Calculated properties

rubidium hexafluoroniobate (No. 225)
functional: r²SCAN
ΔHf: -3.40 eV per atom

CoIr2Zn (No. 187)
functional: GGA-PBEsol
V/N: 13.1 Å^3/atom

DyNiB4 (No. 74)
functional: GGA-PBE
density: 7.11 g cm⁻³
formation energy with respect to competing phases: 67 meV atom⁻¹
electronic density of states at the Fermi level N(EF): 0.40 per eV per atom

(POBr3)2(Br2) (No. 2)
functional: PBE+D3
magnetization M: 0.00 Bohr magnetons per atom

Ag3IBr2 (No. 47)
functional: r2SCAN+rVV10
V/N: 25.1 Å^3/atom

TaI2Cl2 (No. 71)
functional: r²SCAN
r2SCAN electronic dielectric constant: 5.27

Tl2Fe2O5 (No. 123)
functional: r2SCAN+U
V/N: 12.8 Å^3/atom

Na4LiF5 (C2/m)
functional: r²SCAN
r2SCAN electronic dielectric constant: 1.84

defect chalcopyrite ZnGa2S4 (I-4)
functional: r²SCAN
density: 3.77 g cm⁻³
formation energy with respect to competing phases: -30 meV atom⁻¹
crystal binding energy relative to isolated atoms: 3.60 eV per atom
observed: density 3.8 g/cm³ (thiogallate)

CrBO3 (C2/m)
functional: GGA-PBE
maximum on-site magnetic moment: 2.47 μB
saturation magnetization: 0.00 T
energetic preference for ferromagnetism over the lowest-lying alternative ordering: -221 meV per magnetic atom

CrSi2O5 (Imma)
functional: r2SCAN+U
V/N: 20.4 Å^3/atom

Rb3TeBr (No. 129)
functional: r²SCAN
magnetization M: 0.00 Bohr magnetons per atom